formula; symmetry; system; method; remark; a_iso(¹¹B) [MHz]; ¹¹B anisotropic hyperfine constant b (A∥ = a + 2b) [MHz]; boron-11 quadrupole coupling constant (QCC) [MHz]; N↑ − N↓ in the atom's Voronoi cell [electrons]
BN; F-43m; B monovacancy (VB), charge -2, spin 1/2, about C3v symmetry, nucleus: B with 4 N at 1.47 to 1.60 Å, 3.06 Å from the atom with the most spin, mean of 6 alike; PBEsol on HSE06 geometries; not a gapped ground state in this method; -2.75; 0.65; -1.24; 0.000